hybrid DFT (HSE06) run on ordered Sr0.5Ca0.5TiO3 (space group Pmc21), (010) surface, outermost layer 2 O, subsurface O, from the bulk band edges finished: electron affinity χ = 3.18 eV
hybrid DFT (HSE06) run on NaCs2C6N9 (space group P63/m), (21-30) surface, outermost layer 0.5 N (out of NaN), subsurface C, 2 N (out of CN2), C, half a plane of N, Cs, C (out of CN2), N, NaN0.5 (out of NaN) and N, from the bulk band edges finished: electron affinity χ = 1.43 eV